First-principles data

Compound	Case	Method	Remark	Result
amorphous In-Ga-Zn oxide (In:Ga:Zn = 2:1:1)	In atom (bonded to 5 O; 3.92 Å from the defect) at an O vacancy (charge 0; the missing O was bonded to 1 In, 1 Ga and 1 Zn; nearest metals Ga at 1.5 Å, In at 1.9 Å, Zn at 2.5 Å, Ga at 3.4 Å and Zn at 3.5 Å)	r²SCAN	not checked against measurements; a learned potential made the glass; with the core hole its sign may differ	initial-state In 1s binding-energy shift (relative to its element's mean in the defect-free film) 0.14 eV; initial-state In 1s binding-energy shift (relative to the same atom without the defect) -0.30 eV
the reaction Ru(CH2CHCHCH2)(CO)3(g) + 4 HCOOH(g) → Ru(s) + 11 CO(g) + 7 H2(g)	-	RPBE//rev-vdW-DF2	this method missed its lab check, putting depositions too far uphill	electronic reaction energy 10.58 eV; reaction free energy with each gas at 1 bar (200 °C) 0.06 eV; reaction free energy with each gas at 1 bar (300 °C) -1.73 eV; reaction free energy with each gas at 1 bar (400 °C) -3.52 eV